At the DD-r2SCAN level, substitutional Ge on the Al site adjacent to substitutional Y on the Al site (Ge(Al)–Y(Al)) in alpha-alumina (space group No. 167) (most stable geometry for each charge state) (remark: not checked against measurements) shows a lowest principal value of the force dipole tensor at defect charge q = +1, Fermi level at the top of the valence band (positive when it dilates the crystal) of 19.8 eV, an intermediate principal double-force moment of the defect (elastic dipole, positive = expansive), charge +1, Fermi level at the top of the valence band of 25.5 eV and a most positive principal value of the elastic dipole tensor for charge state +1, Fermi level pinned at the VBM (positive for an expansive defect) of 25.5 eV.